| Crystal | Symmetry | System | Functional | D(E) averaged from about 0.2 eV below to about 0.2 eV above EF [states/eV per atom] | Spin polarization near the Fermi level [%] | Largest local spin magnetic moment μ_spin [μB] |
|---|---|---|---|---|---|---|
| CoNi5 | P4/mmm | -1.6% uniaxial strain along [110] | r2SCAN+rVV10 | 1.060 | -75.73 | 1.986 |